DFT results

r²SCAN on HSE06 geometries gives Ta on Hf's site next to Y on Zr's site in HfZrO4 [Pc] (polar orthorhombic phase, Hf and Zr in alternate (001) planes, charge -1, spin 1/2, about C1 symmetry, nucleus: O with 1 Ta at 2.04 Å, 1 Zr at 2.14 Å and 1 Hf at 2.16 Å, 2.04 Å from the atom with the most spin) a quadrupole coupling eQVzz/h of ¹⁷O of 2.38 MHz and a net spin on the atom (in its Voronoi cell) of 0.038 electrons.
optB88-vdW on rev-vdW-DF2 geometries gives an ordered monolayer of the alcohol C12H26O (R-OH → RO* + ½ H2, R = dodecyl) on bare RuAl(110) (3.99 molecules per nm², 1 per cell) (remark: this kind of calculation missed its lab check; r2SCAN+rVV10's magnetism here may be an artefact; such changes were mostly too negative; noisy by about 0.05 eV) a change in work function on coating of -1.91 eV.
harmonic transition-state theory on RPBE//rev-vdW-DF2 gives the reaction CH3OH* → CH2OH* + H* on Ir(211) precovered with 1.6 (Cp) per nm² (1.82 nm² cell) a log10 of the forward rate constant in s⁻¹ (200 °C) of 8.5, a log10 of the forward rate constant in s⁻¹ (300 °C) of 9.2, a log10 of the forward rate constant in s⁻¹ (400 °C) of 9.8, a log10 of the backward rate constant in s⁻¹ (300 °C, per site at unit coverages) of 3.4 and a log10 of the reaction probability per collision from the gas (300 °C, if the layer doesn't block it) of -7.1.
rev-vdW-DF2 on r²SCAN+rVV10 geometries predicts that the reaction Si-N + HBr → Si-Br + H-N of one molecule with one Si-N bond in amorphous Hf2Si2O5N2 (at one 1.78 Å bond picked for a low transition state, with the attacked Si bonded to 2 O and 2 N, and the leaving N to 1 Si and 3 Hf at angles of 98°, 112° and 136° to the bond) (remark: not checked against measurements; a learned potential made the glass; other bonds change too; the search is unsure in glasses with a metal) has an energy of the molecule beside the bond before it reacts (relative to the free gas and the empty glass) of 0.55 eV.